Within r²SCAN, NaLuS2 in R-3m (at 300 kelvin) is found to have a 3rd-order/2nd-order force ratio in percent for thermal displacements with classical statistics of 19, a four-phonon percentage of the total scattering rate of heat-carrying phonons of 9 and a coherences' conductivity κC as a percentage of total lattice thermal conductivity of 2.

Mg2FeTeO6 in P1 (at 300 kelvin) was studied in r2SCAN+U, where its 3rd-order/2nd-order force ratio in percent for thermal displacements with classical statistics equals 15, its four-phonon percentage of the total scattering rate of heat-carrying phonons equals 4 and its coherences' conductivity κC as a percentage of total lattice thermal conductivity equals 3.

Within r²SCAN, half-Heusler VRuSb (at 600 kelvin) is found to have a 3rd-order/2nd-order force ratio in percent for thermal displacements with classical statistics of 20, a four-phonon percentage of the total scattering rate of heat-carrying phonons of 12 and a coherences' conductivity κC as a percentage of total lattice thermal conductivity of 2.

inverse spinel CuGa2O4 in Imma (at 600 kelvin) was studied in r²SCAN, where its 3rd-order/2nd-order force ratio in percent for thermal displacements with classical statistics equals 23, its four-phonon percentage of the total scattering rate of heat-carrying phonons equals 9 and its coherences' conductivity κC as a percentage of total lattice thermal conductivity equals 7.

ZnMnAl4Se8 in C2 (at 300 kelvin) was studied in r²SCAN, where its 3rd-order/2nd-order force ratio in percent for thermal displacements with classical statistics equals 18, its four-phonon percentage of the total scattering rate of heat-carrying phonons equals 8 and its coherences' conductivity κC as a percentage of total lattice thermal conductivity equals 1.

KGeON in Pca21 (at 300 kelvin) was studied in r²SCAN, where its 3rd-order/2nd-order force ratio in percent for thermal displacements with classical statistics equals 16, its four-phonon percentage of the total scattering rate of heat-carrying phonons equals 10 and its coherences' conductivity κC as a percentage of total lattice thermal conductivity equals 7.

Cs2TcF6 in P-3m1 (at 300 kelvin) was studied in r²SCAN, where its 3rd-order/2nd-order force ratio in percent for thermal displacements with classical statistics equals 21, its four-phonon percentage of the total scattering rate of heat-carrying phonons equals 29 and its coherences' conductivity κC as a percentage of total lattice thermal conductivity equals 18.

V2B3 in Cmcm (at 600 kelvin) was studied in r²SCAN, where its 3rd-order/2nd-order force ratio in percent for thermal displacements with classical statistics equals 17, its four-phonon percentage of the total scattering rate of heat-carrying phonons equals 2 and its coherences' conductivity κC as a percentage of total lattice thermal conductivity equals 2.

Mg2PdF8 in C2/m (at 300 kelvin) was studied in r²SCAN, where its 3rd-order/2nd-order force ratio in percent for thermal displacements with classical statistics equals 17, its four-phonon percentage of the total scattering rate of heat-carrying phonons equals 13 and its coherences' conductivity κC as a percentage of total lattice thermal conductivity equals 7.

Within r²SCAN, Cu2O3 in Fdd2 (at 600 kelvin) is found to have a 3rd-order/2nd-order force ratio in percent for thermal displacements with classical statistics of 22, a four-phonon percentage of the total scattering rate of heat-carrying phonons of 9 and a coherences' conductivity κC as a percentage of total lattice thermal conductivity of 4.

Within r²SCAN, VS in P63/mmc (at 300 K) is found to have a 3rd-order/2nd-order force ratio in percent for thermal displacements with classical statistics of 16, a four-phonon percentage of the total scattering rate of heat-carrying phonons of 7 and a coherences' conductivity κC as a percentage of total lattice thermal conductivity of 1.

GaAl(BO3)2 in R-3 (at 300 K) was studied in r²SCAN, where its 3rd-order/2nd-order force ratio in percent for thermal displacements with classical statistics equals 11, its four-phonon percentage of the total scattering rate of heat-carrying phonons equals 3 and its coherences' conductivity κC as a percentage of total lattice thermal conductivity equals 2.

Within r²SCAN, ZrPO4 in Cm (at 600 kelvin) is found to have a 3rd-order/2nd-order force ratio in percent for thermal displacements with classical statistics of 18, a four-phonon percentage of the total scattering rate of heat-carrying phonons of 26 and a coherences' conductivity κC as a percentage of total lattice thermal conductivity of 18.

ordered Mg0.5Zn0.5Te in I-42d (at 300 kelvin) was studied in r2SCAN+rVV10, where its 3rd-order/2nd-order force ratio in percent for thermal displacements with classical statistics equals 22, its four-phonon percentage of the total scattering rate of heat-carrying phonons equals 20 and its coherences' conductivity κC as a percentage of total lattice thermal conductivity equals 1.

Sm3CuSiS7 in P63 (at 300 kelvin) was studied in r²SCAN, where its 3rd-order/2nd-order force ratio in percent for thermal displacements with classical statistics equals 17, its four-phonon percentage of the total scattering rate of heat-carrying phonons equals 5 and its coherences' conductivity κC as a percentage of total lattice thermal conductivity equals 7.

AlB2-type ZrB2 (at 600 kelvin) was studied in r²SCAN, where its 3rd-order/2nd-order force ratio in percent for thermal displacements with classical statistics equals 15, its four-phonon percentage of the total scattering rate of heat-carrying phonons equals 4 and its coherences' conductivity κC as a percentage of total lattice thermal conductivity equals 0.00.

CdSnSbAs in Cc (at 300 kelvin) was studied in r2SCAN+rVV10, where its 3rd-order/2nd-order force ratio in percent for thermal displacements with classical statistics equals 19, its four-phonon percentage of the total scattering rate of heat-carrying phonons equals 18 and its coherences' conductivity κC as a percentage of total lattice thermal conductivity equals 2.

Sr2MnWO6 in P21/c (at 600 K) was studied in r2SCAN+U, where its 3rd-order/2nd-order force ratio in percent for thermal displacements with classical statistics equals 23, its four-phonon percentage of the total scattering rate of heat-carrying phonons equals 17 and its coherences' conductivity κC as a percentage of total lattice thermal conductivity equals 36.

delta-GaSe in P63mc (at 600 K) was studied in r2SCAN+rVV10, where its 3rd-order/2nd-order force ratio in percent for thermal displacements with classical statistics equals 25, its four-phonon percentage of the total scattering rate of heat-carrying phonons equals 16 and its coherences' conductivity κC as a percentage of total lattice thermal conductivity equals 1.

Ru(TeO3)2 in P21/c (at 300 kelvin) was studied in r²SCAN, where its 3rd-order/2nd-order force ratio in percent for thermal displacements with classical statistics equals 15, its four-phonon percentage of the total scattering rate of heat-carrying phonons equals 16 and its coherences' conductivity κC as a percentage of total lattice thermal conductivity equals 4.

NaNiIO6 in P312 (at 300 kelvin) was studied in r²SCAN, where its 3rd-order/2nd-order force ratio in percent for thermal displacements with classical statistics equals 13, its four-phonon percentage of the total scattering rate of heat-carrying phonons equals 11 and its coherences' conductivity κC as a percentage of total lattice thermal conductivity equals 1.

Al2CO in I-42d (at 600 K) was studied in r²SCAN, where its 3rd-order/2nd-order force ratio in percent for thermal displacements with classical statistics equals 18, its four-phonon percentage of the total scattering rate of heat-carrying phonons equals 11 and its coherences' conductivity κC as a percentage of total lattice thermal conductivity equals 5.

Within r²SCAN, CuCoPtS4 in Imma (at 300 kelvin) is found to have a 3rd-order/2nd-order force ratio in percent for thermal displacements with classical statistics of 14, a four-phonon percentage of the total scattering rate of heat-carrying phonons of 7 and a coherences' conductivity κC as a percentage of total lattice thermal conductivity of 1.

CaRh3B2 in P6/mmm (at 600 K) was studied in r²SCAN, where its 3rd-order/2nd-order force ratio in percent for thermal displacements with classical statistics equals 22, its four-phonon percentage of the total scattering rate of heat-carrying phonons equals 19 and its coherences' conductivity κC as a percentage of total lattice thermal conductivity equals 4.

Within r²SCAN, In6S7 in P21/m (at 300 K) is found to have a 3rd-order/2nd-order force ratio in percent for thermal displacements with classical statistics of 19, a four-phonon percentage of the total scattering rate of heat-carrying phonons of 17 and a coherences' conductivity κC as a percentage of total lattice thermal conductivity of 41.

Within r²SCAN, CdGaON in Pca21 (at 600 kelvin) is found to have a 3rd-order/2nd-order force ratio in percent for thermal displacements with classical statistics of 25, a four-phonon percentage of the total scattering rate of heat-carrying phonons of 15 and a coherences' conductivity κC as a percentage of total lattice thermal conductivity of 4.

TiVN2 in P4/mmm (at 300 kelvin) was studied in r²SCAN, where its 3rd-order/2nd-order force ratio in percent for thermal displacements with classical statistics equals 14, its four-phonon percentage of the total scattering rate of heat-carrying phonons equals 31 and its coherences' conductivity κC as a percentage of total lattice thermal conductivity equals 1.

Within r²SCAN, wolframite-type ScNbO4 in P2/c (at 600 K) is found to have a 3rd-order/2nd-order force ratio in percent for thermal displacements with classical statistics of 21, a four-phonon percentage of the total scattering rate of heat-carrying phonons of 8 and a coherences' conductivity κC as a percentage of total lattice thermal conductivity of 19.

Within r2SCAN+rVV10, Cs2LiScCl6 in R-3m (at 300 kelvin) is found to have a 3rd-order/2nd-order force ratio in percent for thermal displacements with classical statistics of 23, a four-phonon percentage of the total scattering rate of heat-carrying phonons of 14 and a coherences' conductivity κC as a percentage of total lattice thermal conductivity of 32.

Within r²SCAN, SrGaS3 in P-1 (at 600 kelvin) is found to have a 3rd-order/2nd-order force ratio in percent for thermal displacements with classical statistics of 27, a four-phonon percentage of the total scattering rate of heat-carrying phonons of 15 and a coherences' conductivity κC as a percentage of total lattice thermal conductivity of 22.

Within r²SCAN, Gd3CuGeS7 in P63 (at 300 kelvin) is found to have a 3rd-order/2nd-order force ratio in percent for thermal displacements with classical statistics of 17, a four-phonon percentage of the total scattering rate of heat-carrying phonons of 8 and a coherences' conductivity κC as a percentage of total lattice thermal conductivity of 8.

Y3MnInS7 in P63 (at 600 K) was studied in r²SCAN, where its 3rd-order/2nd-order force ratio in percent for thermal displacements with classical statistics equals 26, its four-phonon percentage of the total scattering rate of heat-carrying phonons equals 12 and its coherences' conductivity κC as a percentage of total lattice thermal conductivity equals 43.